Computed values

At the r2SCAN level, an O atom (bonded to 3 Ga; to 3 Ga and 1 Zn without the defect; 3.31 Å from the defect) at an O vacancy (charge 0; the missing O was bonded to 1 Ga and 2 Zn; nearest metals Zn at 1.3 Å, Ga at 1.8 Å, Zn at 2.8 Å, Ga at 3.0 Å and Zn at 3.1 Å) in amorphous Ga-Zn-O with Ga:Zn = 2:1 (remark: such values missed their lab check; a learned potential made the glass; includes a lasting rearrangement of the glass) shows a NQCC C_Q for ¹⁷O of 3.43 MHz and an EFG tensor asymmetry of 0.11.
According to r2SCAN, an O atom (bonded to 2 In, 1 Ga and 1 Zn; 3.82 Å from the defect) at an O vacancy holding one H (charge +1; as H on metal; the missing O was bonded to 2 In, 1 Ga and 1 Zn; nearest metals Ga at 1.8 Å, In at 2.1 Å, Zn at 2.5 Å, In at 2.5 Å and In at 3.6 Å) in amorphous oxide with a metal composition of In:Ga:Zn = 2:3:1 (remark: such values missed their lab check; a learned potential made the glass) has a NQCC C_Q for ¹⁷O of 3.13 MHz and an EFG tensor asymmetry of 0.28.
At the HSE06 on r2SCAN geometries level, an O atom (bonded to 2 Ga and 1 Zn; 3.40 Å from the defect) at interstitial H (charge -1; as a hydroxyl; nearest metals Ga at 2.4 Å, Zn at 2.5 Å, Ga at 3.1 Å, Ga at 3.6 Å and Zn at 3.6 Å) in amorphous InGaZnO4 of low density (5.24 g/cm³) (remark: such values missed their lab check; a learned potential made the glass; it may ionize in a larger cell; metals trap two of the electrons, and in HSE06 such forms are almost never as stable as charge +1; includes a lasting rearrangement of the glass) shows a NQCC C_Q for ¹⁷O of 5.43 MHz.
According to r2SCAN, an O atom (bonded to 3 Zn; 3.64 Å from the defect) at interstitial H (charge -1; as H on metal; nearest metals Zn at 1.6 Å, Zn at 2.7 Å, Zn at 2.8 Å, Zn at 3.0 Å and Zn at 3.2 Å) in amorphous Ga-Zn oxide (Ga:Zn = 1:5) (remark: such values missed their lab check; a learned potential made the glass; usually not the lowest form at this charge; includes a lasting rearrangement of the glass) has a NQCC C_Q for ¹⁷O of 4.40 MHz and an EFG tensor asymmetry of 0.47.
At the HSE06 on r2SCAN geometries level, an O atom (bonded to 3 In; 3.48 Å from the defect) at an O vacancy (charge 0; the missing O was bonded to 3 In and 1 Ga; nearest metals Ga at 1.5 Å, In at 1.8 Å, In at 2.4 Å, In at 3.3 Å and Ga at 3.3 Å) in amorphous In-Ga-O with In:Ga = 3:1 (remark: such values missed their lab check; a learned potential made the glass) shows a NQCC C_Q for ¹⁷O of 6.41 MHz.
According to LAK on r2SCAN geometries, an O atom (bonded to 1 In, 2 Ga and 1 Zn at 1.85 to 2.24 Å) in amorphous oxide with a metal composition of In:Ga:Zn = 2:1:1 (pristine, quenched model 2) (remark: such values missed their lab check; a learned potential made the glass) has a NQCC C_Q for ¹⁷O of 2.61 MHz.
According to r2SCAN, an O atom (bonded to 1 Ga and 2 Zn; to 1 Ga and 3 Zn without the defect; 3.33 Å from the defect) at an O vacancy (charge +2; the missing O was bonded to 1 Ga and 3 Zn; nearest metals Zn at 2.0 Å, Zn at 2.5 Å, Zn at 2.7 Å, Ga at 2.8 Å and Ga at 3.1 Å) in amorphous oxide with a metal composition of In:Ga:Zn = 1:3:6 (remark: such values missed their lab check; a learned potential made the glass; includes a lasting rearrangement of the glass) has a NQCC C_Q for ¹⁷O of 4.54 MHz and an EFG tensor asymmetry of 0.27.
According to r2SCAN, an O atom (bonded to 1 In and 2 Ga; 1.68 Å from the defect) at interstitial H (charge +1; as a hydroxyl; nearest metals In at 2.6 Å, In at 2.6 Å, In at 2.7 Å, Ga at 2.8 Å and Ga at 2.9 Å) in amorphous oxide with a metal composition of In:Ga:Zn = 3:1:2 (remark: such values missed their lab check; a learned potential made the glass; the sign means little, as η is near 1) has a NQCC C_Q for ¹⁷O of 3.69 MHz and an EFG tensor asymmetry of 0.91.
At the r2SCAN level, an O atom (bonded to 1 In and 2 Ga; 2.03 Å from the defect) at interstitial H (charge -1; as a hydroxyl; nearest metals Ga at 2.3 Å, In at 2.7 Å, Ga at 2.9 Å, In at 2.9 Å and Ga at 2.9 Å) in amorphous In-Ga-Zn oxide (In:Ga:Zn = 2:2:1) (remark: such values missed their lab check; a learned potential made the glass; metals trap two of the electrons, and in HSE06 such forms are almost never as stable as charge +1) shows a NQCC C_Q for ¹⁷O of -3.23 MHz and an EFG tensor asymmetry of 0.87.
According to r2SCAN, an O atom (bonded to 4 In at 2.10 to 2.29 Å) in amorphous In2O3 (defect-free, quenched sample 1) (remark: such values missed their lab check; a learned potential made the glass) has a NQCC C_Q for ¹⁷O of 2.77 MHz and an EFG tensor asymmetry of 0.54.
At the HSE06 on r2SCAN geometries level, an O atom (bonded to 2 In and 2 Zn at 2.00 to 2.15 Å) in amorphous In-Zn-O with In:Zn = 1:1 (pristine, quenched model 4) (remark: such values missed their lab check; a learned potential made the glass) shows a NQCC C_Q for ¹⁷O of 2.42 MHz.
At the r2SCAN level, an O atom (bonded to 1 Ga and 2 Zn; 3.94 Å from the defect) at interstitial H (charge +1; as a hydroxyl; nearest metals Zn at 2.4 Å, Zn at 2.4 Å, Zn at 2.5 Å, Ga at 2.6 Å and Ga at 2.7 Å) in amorphous Ga-Zn oxide (Ga:Zn = 1:1) (remark: such values missed their lab check; a learned potential made the glass; includes a lasting rearrangement of the glass) shows a NQCC C_Q for ¹⁷O of 5.24 MHz and an EFG tensor asymmetry of 0.35.
According to r2SCAN, an O atom (bonded to 3 In and 1 Zn; 3.94 Å from the defect) at an O vacancy holding two H (charge 0; as two H on metals; the missing O was bonded to 4 In; nearest metals In at 2.2 Å, In at 2.2 Å, In at 2.2 Å, In at 2.3 Å and In at 3.7 Å) in amorphous In-Ga-Zn oxide (In:Ga:Zn = 4:1:1) (remark: such values missed their lab check; a learned potential made the glass; includes a lasting rearrangement of the glass) has a NQCC C_Q for ¹⁷O of -2.54 MHz and an EFG tensor asymmetry of 0.66.
At the HSE06 on r2SCAN geometries level, an O atom (bonded to 2 Ga and 1 Zn at 1.82 to 2.01 Å) in amorphous oxide with a metal composition of In:Ga:Zn = 1:2:1 (pristine, quenched model 1) (remark: such values missed their lab check; a learned potential made the glass) shows a NQCC C_Q for ¹⁷O of 5.06 MHz.
At the r2SCAN level, an O atom (bonded to 1 In and 3 Zn; 2.86 Å from the defect) at interstitial H (charge -1; as H on metal; nearest metals Zn at 1.6 Å, Zn at 1.7 Å, In at 2.7 Å, Zn at 2.7 Å and In at 2.8 Å) in amorphous In-Zn oxide (In:Zn = 1:3) (remark: such values missed their lab check; a learned potential made the glass; usually not the lowest form at this charge) shows a NQCC C_Q for ¹⁷O of 1.46 MHz and an EFG tensor asymmetry of 0.21.
At the r2SCAN level, an O atom (neighbours In at 2.10 Å (which has 5 O), In at 2.12 Å (6 O), In at 2.12 Å (5 O); 2.23 Å from the defect) at an O vacancy (charge +2; the missing O was bonded to 3 In; nearest metals In at 2.2 Å, In at 2.2 Å, In at 2.7 Å, In at 3.4 Å and In at 3.6 Å) in amorphous oxide with a metal composition of In:Ga:Zn = 3:1:1 (remark: such values missed their lab check; a learned potential made the glass; includes a lasting rearrangement of the glass) shows a NQCC C_Q for ¹⁷O of 5.39 MHz and an EFG tensor asymmetry of 0.23.
At the HSE06 on r2SCAN geometries level, an O atom (bonded to 2 In and 1 Ga; 3.28 Å from the defect) at interstitial H (charge -1; as H on metal; nearest metals In at 1.8 Å, Ga at 2.7 Å, In at 2.8 Å, Ga at 2.9 Å and Ga at 3.1 Å) in amorphous In-Ga-O with In:Ga = 1:1 (remark: such values missed their lab check; a learned potential made the glass; usually not the lowest form at this charge) shows a NQCC C_Q for ¹⁷O of 5.99 MHz.
According to r2SCAN with semicore states, an O atom (bonded to 1 In and 3 Zn at 1.93 to 2.11 Å) in amorphous oxide with a metal composition of In:Ga:Zn = 2:1:3 (pristine, quenched model 2) (remark: such values missed their lab check; a learned potential made the glass) has a NQCC C_Q for ¹⁷O of -2.94 MHz.
According to r2SCAN, an O atom (bonded to 3 Ga; 3.11 Å from the defect) at an O vacancy holding one H (charge +1; as H on metal; the missing O was bonded to 3 Ga; nearest metals Ga at 1.7 Å, Ga at 2.0 Å, Ga at 2.0 Å, Ga at 2.9 Å and Ga at 3.1 Å) in am-Ga₂O₃ (remark: such values missed their lab check; a learned potential made the glass) has a NQCC C_Q for ¹⁷O of 5.92 MHz and an EFG tensor asymmetry of 0.39.
According to LAK on r2SCAN geometries, an O atom (bonded to 1 In and 2 Ga; 3.08 Å from the defect) at an O vacancy (charge 0; the missing O was bonded to 1 In and 3 Ga; nearest metals In at 1.8 Å, Ga at 1.9 Å, Ga at 2.3 Å, Ga at 2.3 Å and Ga at 3.2 Å) in amorphous In-Ga oxide (In:Ga = 1:2) (remark: such values missed their lab check; a learned potential made the glass) has a NQCC C_Q for ¹⁷O of 5.22 MHz.
At the LAK on r2SCAN geometries level, an O atom (bonded to 1 In and 3 Zn at 1.91 to 2.12 Å) in amorphous In-Ga-Zn oxide (In:Ga:Zn = 5:1:3) (defect-free, quenched sample 1) (remark: such values missed their lab check; a learned potential made the glass) shows a NQCC C_Q for ¹⁷O of 2.00 MHz.
According to HSE06 on r2SCAN geometries, an O atom (bonded to 3 Ga at 1.79 to 2.08 Å) in amorphous oxide with a metal composition of In:Ga:Zn = 1:4:1 (pristine, quenched model 1) (remark: such values missed their lab check; a learned potential made the glass) has a NQCC C_Q for ¹⁷O of 4.53 MHz.
According to LAK on r2SCAN geometries, an O atom (bonded to 3 In and 1 Zn at 2.06 to 2.36 Å) in amorphous oxide with a metal composition of In:Ga:Zn = 10:1:1 (pristine, quenched model 3) (remark: such values missed their lab check; a learned potential made the glass) has a NQCC C_Q for ¹⁷O of -2.25 MHz.
At the LAK on r2SCAN geometries level, an O atom (neighbours Ga at 1.87 Å (which has 5 O), Ga at 1.90 Å (4 O), Zn at 1.98 Å (4 O); 3.96 Å from the defect) at an O vacancy (charge +2; the missing O was bonded to 1 In, 1 Ga and 1 Zn; nearest metals In at 2.2 Å, Ga at 2.5 Å, Zn at 2.7 Å, Zn at 3.0 Å and Ga at 3.8 Å) in amorphous oxide with a metal composition of In:Ga:Zn = 1:3:2 (remark: such values missed their lab check; a learned potential made the glass; includes a lasting rearrangement of the glass) shows a NQCC C_Q for ¹⁷O of 4.64 MHz and an EFG tensor asymmetry of 0.28.